compound & case & method & remark & result \\
\hline
interstitial H$_2$ molecule in amorphous In-Ga-Zn oxide (In:Ga:Zn = 10:1:1) & Fermi level at the CBM, referenced to gas-phase H$_2$ & HSE06 (relaxed in HSE06) & a learned potential made the glass; not checked against measurements & spread (1σ) in formation energy over sites adjacent to voids for H$_2$ that stays intact at charge 0 0.17 eV \\
amorphous In-Ga-Zn-O (In:Ga:Zn = 1:2:1) & Ga atom (bonded to 5 O at 1.91 to 2.10 Å), defect-free, melt-quenched sample 1 & LAK on r2SCAN geometries & such values missed their lab check; a learned potential made the glass & nuclear quadrupole coupling constant C_Q of ⁷¹Ga 22.7 MHz \\